Calculated properties

| Crystal | Space group | System | Method | Remark | Result |
|---|---|---|---|---|---|
| the reaction SiH3CH3* → SiH2CH3* + H* on Ni/Si-terminated NiSi(111) precovered with 1.9 dmap per nm² | - | 1.54 nm² cell, dmap: 1-dimethylamino-2-propoxide | rev-vdW-DF2 | this method missed its lab check on clean surfaces' barriers; an adsorbed state may be short-lived; the layer has a lower arrangement that the search missed; the saddle has no imaginary mode on a rigid slab; the barrier may be too low, as DFT didn't follow the whole path; the top lies below the separated reactants or products | activation barrier from the adsorbed reactant -0.02 eV |
| gaseous InMe(nBu) | - | name: butyl(methyl)indium | G0W0@ωB97X-D3(BJ)//ωB97X-D3(BJ) | not checked against measurements | binding energy of occupied level 1 (counted from the highest, with levels of like energy grouped) 6.7 eV; binding energy of occupied level 2 (counted from the highest, with levels of like energy grouped) 8.5 eV; binding energy of occupied level 3 (counted from the highest, with levels of like energy grouped) 9.1 eV; binding energy of occupied level 4 (counted from the highest, with levels of like energy grouped) 11.4 eV; binding energy of occupied level 5 (counted from the highest, with levels of like energy grouped) 11.8 eV; binding energy of occupied level 6 (counted from the highest, with levels of like energy grouped) 12.7 eV |
| amorphous indium gallium zinc oxide with an atomic ratio of In:Ga:Zn = 1:1:4 | - | In atom (with a share of the trapped electrons; neighbours O at 2.16, 2.20, 2.29, 2.40 and 2.55 Å; nearest metal Zn at 2.65 Å; 5.23 Å from the defect) at interstitial H (charge -1; as a hydroxyl; nearest metals Ga at 2.4 Å, Ga at 2.6 Å, Ga at 2.6 Å, Zn at 2.7 Å and Zn at 2.8 Å) | r²SCAN | not checked against measurements; a learned potential made the glass; it may ionize in a larger cell; metals trap two of the electrons, and in HSE06 such forms are almost never as stable as charge +1; includes a lasting rearrangement of the glass; without the cell's charged background, about 0.2 eV higher per unit of positive charge; with the core hole its sign may differ | initial-state In 1s binding-energy shift (relative to its element's mean in the defect-free film) -0.02 eV; initial-state In 1s binding-energy shift (relative to the same atom without the defect) -0.10 eV |
| Ni₂Al₃ | P3̄m1, #164 | Ni-site Cr | optB86b-vdW on r2SCAN geometries | not checked against measurements | solution energy (against bulk Cr and bulk Ni) 2.59 eV |
| amorphous ternary oxide containing indium and gallium in a mole ratio of 2 to 1 | - | Ga atom (bonded to 4 O; 3.37 Å from the defect) at interstitial H (charge -1; as H on metal; nearest metals Ga at 1.6 Å, In at 2.5 Å, In at 2.8 Å, In at 3.0 Å and Ga at 3.2 Å) | r²SCAN | not checked against measurements; a learned potential made the glass; usually not the lowest form at this charge; without the cell's charged background, about 0.2 eV higher per unit of positive charge; with the core hole its sign may differ | initial-state Ga 1s binding-energy shift (relative to its element's mean in the defect-free film) 0.07 eV; initial-state Ga 1s binding-energy shift (relative to the same atom without the defect) 0.03 eV |
| splitting of surface-bound HCOOH into surface-bound COOH and H on the ruthenium (101̄5) surface already carrying 1.8 ethylcyclopentadienyl ligands per square nanometer | - | 1.69 nm² cell | harmonic transition-state theory on rev-vdW-DF2 | this method missed its lab check on clean surfaces' barriers; any barrier to entering the layer is left out; the saddle is mainly another motion than the bond's breaking | log10 of the reaction probability per collision from the gas (300 °C, if the layer doesn't block it) 0.0 |
| near-interfacial Cu_i defect in a SiO₂/Si₃N₄ stack | - | 0.5 Å into the amorphous SiO2 from interface 2, bonded to 2 N + 2 O at charge +2, bonded to 1 N + 1 O + 2 Si at charge -1 | TASK | one site in one model; its depth differs with its charge; the same calculation in HSE06 missed its lab check | effective correlation energy U (charge +1) 3.13 eV |
| HfO₂ (Pbcn, SG 60) with titanium at 6.25% of cation sites | - | clamped to the polar phase's (001) plane at +1% biaxial strain, in its own lowest orientation, one quasi-random Hf30Ti2O64 cell | HSE06 on r2SCAN+rVV10 geometries | not checked against measurements | theoretical band gap (counting any defect levels) 4.92 eV |
| RuTi | Pm3̄m, #221 | N hopping between interstitial positions, under 1 bar each of NH3 and H2, as if the solution stayed dilute and no compound formed | PBEsol + harmonic transition-state theory on rescaled r2SCAN geometries and vibrations | not checked against measurements | log10 of the permeability in atoms/(m s) (100 °C) -9.1; log10 of the permeability in atoms/(m s) (400 °C) 5.6 |
| aqueous oxidation of the Ge-Si bond in Ge(OH)₃-SiH₃, a cluster model of SiGe, by peracetic acid with HF | - | 3 further explicit waters, etchant at 1 mol/L, its parts already together, multistep oxidation | r2SCAN-D4/SMD//B3LYP-D4 | this method missed its lab check; ωB97M-V's barriers for Ge and SiGe are far above those from measured etch rates | Gibbs energy barrier at 25 °C (largest rise from the reactants or any minimum reached first, even off the path) 57.2 kJ/mol; log10 of the Eyring rate per bond in s⁻¹ (25 °C, 1 mol/L of preassociated etchant) 2.8 |
| SnS2 | P-3m1 | 1T polytype, in shear on (0001) along [-1100], other stresses relaxed | r2SCAN+rVV10 | the indices depend on the axes' setting, which may be turned 180° about c from the usual one | volume change (at 14% shear strain) 4.6 %; volume change (at 17.5% shear strain) 6.5 % |
| amorphous Si₃N₄ surface terminated with 4.3 NH₂ and 4.3 NH groups per nm² | - | band of the scissor of NH2 bonded to Si (3 modes per cell) at the reacting site before the step N-H* + Hf(NMe2)4 → N-Hf(NMe2)3* + HNMe2, 1.2 nm² cell | r2SCAN+rVV10 | such values missed their lab check in r2SCAN+rVV10; one small patch, and a learned potential made the glass | harmonic wavenumber of the band's lowest mode 1530 cm-1; harmonic wavenumber of the band's highest mode 1568 cm-1; harmonic wavenumber (as seen by a field normal to the surface) 1552 cm-1; harmonic wavenumber (as seen by a field parallel to the surface) 1535 cm-1 |